First-principles data

When ZnAlPS in R3m is calculated with DFT (LDA), the electron band mass is 0.36 mₑ.